DFT results

Formula, Symmetry, Functional, Result
SrSc2Pd3 intermetallic, P4/mmm, DFT (r2SCAN), minimum scandium–palladium bond distance d_min 2.77 Å; minimum strontium–palladium bond distance d_min 3.30 Å
Rb3LiPb4, Cmcm, DFT (r2SCAN), rubidium 4p occupation number per atom 6.0; band center ε_4p − E_VBM of occupied Rb states -12.90 eV; lead 6s occupation number per atom 1.7; band center ε_6s − E_VBM of occupied Pb states -8.07 eV; lead 6p occupation number per atom 2.9; band center ε_6p − E_VBM of occupied Pb states -1.54 eV
C6H8FeKN3O10, P2/c, hybrid DFT (HSE06), max. abs. magnetic moment per Fe atom (within atomic spheres) 3.58 μB
Au1 Ca2 Ge2 Si1, Fmmm, DFT (r2SCAN), average interband ε₂ between 800 and 2500 nm 18
silver indium aluminum telluride (AgInAl4Te8), C2, r2SCAN+rVV10, C11 58.3 GPa; C12 27.9 GPa; C13 12.5 GPa; C22 48.6 GPa; C23 27.7 GPa; C33 58.2 GPa
NH4V3O7, P-1, r2SCAN+U+rVV10, mean net atomic charge of N from Bader analysis -1.16 e; mean net atomic charge of H from Bader analysis 0.50 e; mean net atomic charge of V from Bader analysis 2.22 e; mean net atomic charge of O from Bader analysis -1.07 e
As1 Br3 Ra3, Pm-3m, r2SCAN+rVV10, theoretical smallest same-k valence-to-conduction gap with SOC 1.22 eV
Ba8NiCu2 intermetallic, C2/m, r2SCAN+rVV10, volume scaling exponent of the magnetic moment 0.14; bulk modulus 10.2 GPa